Simulation summary

Sc3Cu2Au (space group P-3m1); r²SCAN; width of hyperbolic range: 0.00 eV; mean interband ε2 from 800 to 2500 nm: 21
Sr2RhPt3Ge4 (space group P-4m2); r²SCAN; volume: 19 Å³ per atom